At the r2SCAN+rVV10 level, the etch step (*Ge)SiH3 + HF(g) + H2O(g) → *GeH + H2O(g) + SiH3F(g) (HF breaking the last Si-Ge back bond, with H2O as the proton's relay) on (111) surface of germanium with every outermost atom terminated by a single hydrogen atom (supercell cross-section 1.25 nm²) shows a newly formed Ge–H bond distance in the product state of 1.54 Å.